1L-SnSe in the SnS-type phase, at +4% strain along the armchair axis with the other axis held, uniform polarization reversal at fixed lattice, s is the path length over all atoms; r²SCAN+rVV10 (remark: not checked against measurements); energy change from the start of the path to s = 0.15 Å: 24.4 meV per 4-atom cell; energy change from the start of the path to s = 0.33 Å: 99.3 meV per 4-atom cell; energy change from the start of the path to s = 0.51 Å: 132.4 meV per 4-atom cell; energy change from the start of the path to s = 0.73 Å: 105.5 meV per 4-atom cell; energy change from the start of the path to s = 0.89 Å: 95.6 meV per 4-atom cell